Calculated properties

Q: What does r2SCAN on HSE06 geometries give for the Ge_Zr–Hf_Zr center in monoclinic ZrO2 in P2_1/c (charge -1, spin 1/2, about C1 symmetry, nucleus: O with 1 Ge at 1.84 Å, 1 Zr at 2.07 Å and 1 Hf at 2.15 Å, 1.84 Å from the atom with the most spin) (remark: this charge is never the stable one)?
A: The ¹⁷O NQCC is -3.69 MHz and the spin-up minus spin-down electron count in the atom's Voronoi cell is 0.076 electrons.